Simulation summary

Within r²SCAN, tetragonal Ga5IrRh4 (P4/mmm, #123) is found to have an electron occupation of the 4d subshell per rhodium atom of 8.4, a centroid of the occupied Rh 4d PDOS (EF = 0) of -3.31 eV, an electron occupation of the 5d subshell per iridium atom of 8.1, a centroid of the occupied Ir 5d PDOS (EF = 0) of -3.68 eV, an electron occupation of the 4s subshell per gallium atom of 1.0 and a centroid of the occupied Ga 4s PDOS (EF = 0) of -8.43 eV.
Within r2SCAN+rVV10, BiMn4Se8 (R-3m) is found to have an electron occupation of the 6s subshell per bismuth atom of 1.9, a centroid of the occupied Bi 6s PDOS (EF = 0) of -11.10 eV, an electron occupation of the 6p subshell per bismuth atom of 2.3, an electron occupation of the 3d subshell per manganese atom of 5.3, a centroid of the occupied Mn 3d PDOS (EF = 0) of -3.68 eV and an electron occupation of the 4p subshell per selenium atom of 4.6.
Within r²SCAN, Zr5RhCu4 (P4/mmm) is found to have an electron occupation of the 4d subshell per zirconium atom of 3.2, a centroid of the occupied Zr 4d PDOS (EF = 0) of -2.18 eV, an electron occupation of the 4d subshell per rhodium atom of 8.3, a centroid of the occupied Rh 4d PDOS (EF = 0) of -3.19 eV, an electron occupation of the 3d subshell per copper atom of 9.6 and a centroid of the occupied Cu 3d PDOS (EF = 0) of -3.36 eV.
Within r2SCAN+rVV10, tetragonal BiNa2SbSe4 (I-4m2, #119) is found to have an electron occupation of the 6s subshell per bismuth atom of 1.9, a band center ε_6s − E_VBM of occupied Bi states of -10.79 eV, an electron occupation of the 6p subshell per bismuth atom of 2.3, an electron occupation of the 5s subshell per antimony atom of 1.9, a band center ε_5s − E_VBM of occupied Sb states of -8.71 eV and an electron occupation of the 5p subshell per antimony atom of 2.4.
Within r²SCAN, monoclinic LaPtSn3 (P21/m, #11) is found to have an electron occupation of the 5d subshell per lanthanum atom of 2.1, a centroid of the occupied La 5d PDOS (EF = 0) of -2.75 eV, an electron occupation of the 4f subshell per lanthanum atom of 0.2, a centroid of the occupied La 4f PDOS (EF = 0) of -1.73 eV, an electron occupation of the 5d subshell per platinum atom of 9.0 and a centroid of the occupied Pt 5d PDOS (EF = 0) of -3.78 eV.
AgVAsO6 (C2/c) was studied in r²SCAN, where its electron occupation of the 4d subshell per silver atom equals 9.4, its band center ε_4d − E_VBM of occupied Ag states equals -2.78 eV, its electron occupation of the 3d subshell per vanadium atom equals 2.8, its band center ε_3d − E_VBM of occupied V states equals -3.97 eV, its electron occupation of the 4s subshell per arsenic atom equals 0.6 and its band center ε_4s − E_VBM of occupied As states equals -9.70 eV.
CsCuCo2Cl6 (C2/c) was studied in r2SCAN+U+rVV10, where its electron occupation of the 3p subshell per chlorine atom equals 5.6 and its band center ε_3p − E_VBM of occupied Cl states equals -3.92 eV.
Within r2SCAN+U+rVV10, trigonal Br6CsMoTl (P-31c, #163) is found to have an electron occupation of the 5p subshell per cesium atom of 6.0, a band center ε_5p − E_VBM of occupied Cs states of -7.67 eV, an electron occupation of the 6s subshell per thallium atom of 1.6, a band center ε_6s − E_VBM of occupied Tl states of -4.40 eV, an electron occupation of the 6p subshell per thallium atom of 1.1 and an electron occupation of the 4d subshell per molybdenum atom of 4.6.